Computed values

polar orthorhombic (Pca21) HfO2 with In on 6.25% of the cation sites and compensating vacancies on 1.56% of the O sites, (111) film at -2% biaxial strain, one quasi-random Hf30In2O63 cell, uniform polarization reversal with the polar and spacer layers swapping roles / DFT-r2SCAN (remark: the same calculation in r2SCAN+rVV10 missed its lab check; real films switch at far lower fields) / intrinsic coercive field from the path's steepest slope (forward): 10.9 MV/cm / intrinsic coercive field from the path's steepest slope (backward): 8.6 MV/cm
the gas-phase addition Mo((CH3)3CN)2Cl2 + SiH4 → Mo((CH3)3CNH)((CH3)3CN)(SiH3)Cl2 / PW6B95-D3(BJ)//ωB97X-D3(BJ) (remark: not checked against measurements) / activation enthalpy at 298 K (from separated reactants, singlet path): 116.4 kJ/mol
chlorinated α-Al2O3(0001) (terminal Cl: 5.1 per nm², bridging OH: 5.1 per nm²), reaction O-H* + Hf(NEtMe)4 → O-Hf(NEtMe)3* + HNEtMe (first ligand exchange), 1.37 nm² surface cell / HSE06-D3(BJ)//r2SCAN+rVV10 (remark: r2SCAN+rVV10 missed its lab check on barriers; other bonds change too; the path ends above the lowest product, and the step's own rise may be far lower) / overall barrier (largest rise from any state to a later one, desorption included): 2.55 eV
Al3YN4 in Cm, Pd_Y center, ordered alloy / DFT-HSE06 / zero phonon line (electron capture at charge 0): 1.92 eV / relaxation energy (electron capture at charge 0): 0.51 eV / mean phonon energy (electron capture at charge 0): 77 meV / lower bound on the Huang Rhys factor (electron capture at charge 0): 6.7 / classical barrier to nonradiative capture (electron capture at charge 0): 0.96 eV / emission peak if radiative (electron capture at charge 0): 1.40 eV